formula, space group, system, functional, remark, result
triclinic HfTiO₄, P1, at 600 K, r2SCAN, -, cubic forces at classical thermal displacements percent of harmonic 20; four phonon percent of heat carrying phonons scattering 7; tunnelling percent of conductivity 40
MgZn2TeO6, C2/c, at 300 K, r2SCAN, -, frequency below which heat is carried (50%) 49 cm-1; frequency below which heat is carried (90%) 146 cm-1
rhombohedral SrCaTeSe, R3m, -, r2SCAN and r2SCAN+rVV10, -, static dielectric constant 11
orthorhombic Cd₄Te₃Se, Pmm2, holes, r2SCAN + SOC, "The undoped crystal's own electrons and holes change the coefficient by 10 μV/K or more up to 10¹⁸ per cm³ at 900 K, and the second set's often at heavier doping and lower temperature too. Those values hang on the gap, and on giving electrons and holes the same relaxation time. r2SCAN usually makes a gap too narrow. HSE06 gives these bands a gap of 1.16 eV", highest power factor over relaxation time (300 K) 6.0 ×10¹⁰ W/(m K² s); highest power factor over relaxation time (600 K) 16 ×10¹⁰ W/(m K² s); highest power factor over relaxation time (900 K) 27 ×10¹⁰ W/(m K² s)